Computed values

| Formula | Space group | Theory | Remark | E_CBM − E_CBM(GaAs) for the most stable facet in HSE06 [eV] |
|---|---|---|---|---|
| Sr2CaTi3O9(110) slab | No. 123 | band alignment (HSE06, as a correction to r²SCAN+rVV10) | about 1.5 eV more on a face of like energy; the crystal distorts in a learned potential | 0.03 |